DFT results

At the r2SCAN+rVV10 level, the reaction N-H* + InMe3 → N-InMe2* + CH4 (first ligand exchange) on amorphous Si3N4 with 4.3 NH2 and 4.3 NH per nm² (lateral cell size 1.16 nm²) (remark: its edge-sharing tetrahedra may be unusually reactive; one patch of a glass that a learned potential made) shows a post-reaction bond distance R(In-N) of the newly formed bond of 2.12 Å.